{"compound": "C-doped Σ5 (001) twist grain boundary in bcc Mo", "system": "1 solute atom per 0.99 nm²", "method": "r2SCAN meta-GGA", "remark": "not checked against measurements", "interstitial-solute surface segregation energy, bulk Mo reference, as-cleaved solute position (negative for favorable segregation) [eV]": -2.74}